DFT results

1. tetragonal intermetallic Ba2Sr2Zn in I4/mmm: HSE06 density of states within about 0.2 eV of the Fermi level 1.038 states/eV per atom
2. Pd5CuGa6 in Cmmm, (010) surface, 13.0 Å film: r²SCAN+D3(BJ) density of states within about 0.2 eV of the Fermi level 0.313 states/eV per atom